## the gas-phase dissociation IF7 → IF6 + F
r²SCAN-D4//ωB97X-D3(BJ) results
remark: not checked against measurements
BDE(0 K): 1.42 eV

## gas-phase dissociation 2-C4F8 → CF3CFCCF3 + F, parent molecule: (E)-octafluoro-2-butene
B2GP-PLYP-D3(BJ)//ωB97X-D3(BJ) results
remark: not checked against measurements
BDE(0 K): 5.01 eV

## reaction Ir(CO)2(NO)(g) → Ir(CO)2(g) + NO(g)
PBE0-D3(BJ)//ωB97X-D3(BJ) results
remark: not checked against measurements
BDE(0 K): 2.18 eV

## removal of one chlorine atom from an isolated YCl2I molecule to leave YClI
ωB97M-V//ωB97X-D3(BJ) results
remark: not checked against measurements
BDE(0 K): 5.37 eV

## removal of one bromine atom from an isolated GaFBr molecule to leave GaF
PBE0-D3(BJ)//ωB97X-D3(BJ) results
remark: not checked against measurements
BDE(0 K): 1.45 eV

## removal of one hydrogen atom from an isolated AlH(CF3) molecule to leave Al(CF3)
CCSD(T)//ωB97X-D3(BJ) results
remark: not checked against measurements
BDE(0 K): 1.82 eV

## removal of one fluorine atom from an isolated AsFBr molecule to leave AsBr
ωB97M-V//ωB97X-D3(BJ) results
remark: not checked against measurements
BDE(0 K): 4.33 eV

## the gas-phase dissociation ReF2 → ReF + F
ωB97M-V//ωB97X-D3(BJ) results
remark: not checked against measurements; a ground state's spin is unsure
BDE(0 K): 5.12 eV

## removal of one fluorine atom from an isolated CrF5 molecule to leave CrF4
B2GP-PLYP-D3(BJ)//ωB97X-D3(BJ) results
remark: not checked against measurements
BDE(0 K): 1.56 eV

## removal of one chlorine atom from an isolated TaHCl3 molecule to leave TaHCl2
PBE0-D3(BJ)//ωB97X-D3(BJ) results
remark: not checked against measurements
BDE(0 K): 4.58 eV

## gas-phase dissociation NiF(dmap) → Ni(dmap) + F, dmap: 1-dimethylamino-2-propoxo
ωB97M-V//ωB97X-D3(BJ) results
remark: not checked against measurements
BDE(0 K): 5.28 eV

## removal of one hydrogen atom from an isolated WH2Cl2 molecule to leave WHCl2
CCSD(T)//ωB97X-D3(BJ) results
remark: not checked against measurements
BDE(0 K): 2.87 eV

## removal of one hydrogen atom from an isolated CHFClBr molecule to leave CFClBr
CCSD(T)//ωB97X-D3(BJ) results
remark: not checked against measurements
BDE(0 K): 4.13 eV

## reaction Mn(OH)2(g) → Mn(OH)(g) + OH(g)
r²SCAN-D4//ωB97X-D3(BJ) results
remark: not checked against measurements
BDE(0 K): 4.27 eV

## the gas-phase dissociation WS2 → WS + S
B2GP-PLYP-D3(BJ)//ωB97X-D3(BJ) results
remark: not checked against measurements; a ground state's spin is unsure; spin-contaminated
BDE(0 K): 5.36 eV

## gas-phase dissociation PdCp(allyl) → Pd(allyl) + Cp
PBE0-D3(BJ)//ωB97X-D3(BJ) results
remark: not checked against measurements
BDE(0 K): 3.11 eV

## the gas-phase dissociation YCl2Br → YCl2 + Br
B2GP-PLYP-D3(BJ)//ωB97X-D3(BJ) results
remark: not checked against measurements
BDE(0 K): 4.61 eV

## the gas-phase dissociation TiOI → TiO + I
PBE0-D3(BJ)//ωB97X-D3(BJ) results
remark: not checked against measurements
BDE(0 K): 3.24 eV

## the gas-phase dissociation SiH(OH) → Si(OH) + H
B2GP-PLYP-D3(BJ)//ωB97X-D3(BJ) results
remark: not checked against measurements
BDE(0 K): 3.04 eV

## the gas-phase dissociation TiCp(OH)3 → TiCp(OH)2 + OH
ωB97M-V//ωB97X-D3(BJ) results
remark: not checked against measurements
BDE(0 K): 3.83 eV

## gas-phase dissociation Hdmap → (CH3)2NCH2CHCH3 + OH, parent molecule: 1-dimethylamino-2-propanol
B2GP-PLYP-D3(BJ)//ωB97X-D3(BJ) results
remark: not checked against measurements
BDE(0 K): 4.03 eV

## reaction SiH3(CF3)(g) → SiH3(g) + CF3(g)
r²SCAN-D4//ωB97X-D3(BJ) results
remark: not checked against measurements
BDE(0 K): 3.30 eV

## gas-phase dissociation VO(OMe)3 → V(OMe)3 + O
ωB97M-V//ωB97X-D3(BJ) results
remark: not checked against measurements
BDE(0 K): 5.81 eV

## reaction Ge(GeH3)Cl3(g) → GeCl3(g) + GeH3(g)
PBE0-D3(BJ)//ωB97X-D3(BJ) results
remark: not checked against measurements
BDE(0 K): 2.82 eV

## gas-phase dissociation GaMe(SiMe3) → Ga(SiMe3) + CH3
B2GP-PLYP-D3(BJ)//ωB97X-D3(BJ) results
remark: not checked against measurements
BDE(0 K): 1.78 eV

## gas-phase dissociation Si(vinyl)Cl → SiCl + C2H3
ωB97M-V//ωB97X-D3(BJ) results
remark: not checked against measurements
BDE(0 K): 3.66 eV

## removal of one chlorine atom from an isolated MoH2Cl2 molecule to leave MoH2Cl
r²SCAN-D4//ωB97X-D3(BJ) results
remark: not checked against measurements
BDE(0 K): 4.10 eV

## removal of one chlorine atom from an isolated SiCl3Br molecule to leave SiCl2Br
CCSD(T)//ωB97X-D3(BJ) results
remark: not checked against measurements
BDE(0 K): 4.62 eV

## gas-phase dissociation RuCpCl → RuCl + Cp
ωB97M-V//ωB97X-D3(BJ) results
remark: not checked against measurements; unsure, as CCSD(T) disagrees
BDE(0 K): 4.23 eV

## Ru + N2 dissociation channel of the isolated Ru(N2) molecule
PBE0-D3(BJ)//ωB97X-D3(BJ) results
remark: not checked against measurements; an atom's spin-orbit lowering may be too small
BDE(0 K): 0.69 eV

## removal of one iodine atom from an isolated RuOI molecule to leave RuO
ωB97M-V//ωB97X-D3(BJ) results
remark: not checked against measurements; a ground state's spin is unsure
BDE(0 K): 2.46 eV

## the gas-phase dissociation InCpMe → InMe + Cp
r²SCAN-D4//ωB97X-D3(BJ) results
remark: not checked against measurements
BDE(0 K): 1.28 eV